First-principles data

- W(110) (clean surface), ordered monolayer of the thiol C6H6S (R-SH → RS* + ½ H2, R = phenyl), 4.72 molecules per nm², 2 per cell: BEEF-vdW on rev-vdW-DF2 geometries (remark: not checked against measurements) average reaction energy per adsorbate (uncoated surface and gas as reference, negative = favourable) -2.29 eV, substrate work function before coating 5.06 eV
- the intermediate in the aqueous cleavage of the Si-O bond of Si(OH)3-OSiH3 (a cluster model of SiO2) by OH⁻, 4 further explicit waters, etchant at 1 mol/L, associative path; at this point: adduct: ωB97M-V/SMD//B3LYP-D4 Wiberg bond index (WBI) for the Si-O bond to the departing group 0.51, q_IAO(central Si) 1.85 e, IAO-derived partial atomic charge on the O being displaced -1.02 e
- wurtzite CoO(0001) with 5.7 bridging OH per nm² (a model of cobalt's native oxide), reaction OH* + aniline → NHPh* + H2O, 1.40 nm² cell, gas at 10 Pa: transition-state theory on r²SCAN+rVV10 (remark: not checked against measurements) −kB d ln k_des/d(1/T) of the gaseous product at 250 °C 0.81 eV, log10 of the product desorption prefactor in s⁻¹ (250 °C) 16.5, log10 of the first-order rate constant for desorption of the gaseous product in s⁻¹ at 250 °C 8.7
- atomic boron adsorbed on the aluminum-terminated (100) surface of RuAl, 1.4 B atoms/nm², most stable site: rev-vdW-DF2 frozen-host frequency of the lowest-lying of the three vibrational modes of the boron atom 381 cm-1, B local vibrational mode (LVM) frequency, middle of three, host frozen 455 cm-1, highest of the three B normal-mode frequencies in a rigid host 457 cm-1
- In-Ga-Zn oxide (amorphous, 2:1:1 metal atomic ratio), O atom (neighbours Zn at 1.89 Å (which has 4 O), Zn at 1.96 Å (4 O), In at 2.09 Å (5 O), Zn at 2.19 Å (5 O); 2.5 Å from the defect) at an O vacancy (charge +2; the missing O was bonded to 3 In and 1 Zn; nearest metals In at 2.1 Å, In at 2.4 Å, Zn at 2.5 Å, In at 2.8 Å and Zn at 3.1 Å): r²SCAN with half a core hole (remark: such values missed their lab check; a learned potential made the glass; includes a lasting rearrangement of the glass) O K-edge XAS onset shift vs. the same atom in the defect-free structure -0.51 eV, O K-edge absorption centroid shift relative to the same atom without the defect 0.10 eV
- 3C-carborundum, rhodium on the carbon site, charge +1: DFT-r2SCAN Rh self-force constant (same in all directions) 23.5 eV/Å²
- BH3 adsorbed on Rh(111) precovered with 1.9 acac per nm², 1.57 nm² cell, acac: acetylacetonate: rev-vdW-DF2 net Bader charge of the adsorbate -0.12 e, Δφ on adsorption -0.03 eV, wavenumber of the stiffest harmonic adsorbate mode 1950 cm-1
- OH-terminated m-HfO₂(1̄11) (terminal OH: 2.3 nm⁻², bridging OH: 2.3 nm⁻²), O atom (bonded to C and Si, and to Hf of the surface) of intact adsorbed SiMe3(OMe), coverage 0.76 per nm²: r²SCAN+rVV10 (remark: at best metastable, as a reacted form is lower) O-C bond distance 1.45 Å, O-Si bond distance 1.72 Å, O(adsorbate)-Hf(surface) bond distance 2.32 Å, vertical position with respect to the top non-H surface atom prior to adsorption 0.7 Å
- α-cristobalite SiO₂(101) surface with a single-silanol density of 4.9 nm⁻², reaction In-O-H* + Hf(NMe2)4 → In-O-Hf(NMe2)3* + HNMe2 (next cycle's ligand exchange; following O-H* + InMe3 → O-InMe2* + CH4 and then O-InMe2* + H2O → O-InMe(OH)* + CH4 and then O-InMe(OH)* + H2O → O-In(OH)2* + CH4; the grafted In is bonded to one O and one OH of the surface), 1.63 nm² cell: r²SCAN+rVV10 (remark: this method missed its lab check on barriers; a barrierless path may exist; a lower path may exist) activation energy from the adsorbed state 0.46 eV, ETS − E(separated reactants) -1.84 eV, reverse reaction barrier relative to the adsorbed product state 1.08 eV, overall reaction barrier, maximum energy rise from any state to a subsequent state, including product desorption 1.47 eV
- tantalum(III) nitride [P6̄m2, No. 187], self-supporting film (orientation (101̄0), thickness 1.27 nm), 10 atomic layers, unlike faces with the top one Ta-terminated, 300 K, current along [1-210]: PBEsol + non-self-consistent spin-orbit coupling on rescaled r²SCAN geometries (remark: not checked against measurements; a slightly lower magnetic state may exist) G_ball/W 8.32 G₀/nm, ballistic conductance per unit area 0.509 ×10¹⁵ S/m², area-normalized ballistic conductance relative to bulk 26.8, conductivity normalised by its bulk value at the same constant τ 27.2
- an isolated pair of neutral Ar atoms, lowest electronic state found, spin-unrestricted: scalar-relativistic PBE0 (remark: unlike r2SCAN's) number of unpaired electrons (nα − nβ) at r = 1 Å 0.00
- aqueous Si–N bond cleavage in Si(NHSiH₃)(OH)₂-NHSiH₃ (Si3N4 cluster model) by H2O with the assistance of H₃PO₄, 3 further explicit waters, etchant at 1 mol/L, associative path: r²SCAN-D4/SMD//B3LYP-D4 (remark: this method missed its lab check) ΔG(TS4) vs. separated reactants (Si–N cleavage, 25 °C) 12.4 kJ mol⁻¹, G_rel of the product complex (25 °C, reference: infinitely separated reactants) -39.7 kJ mol⁻¹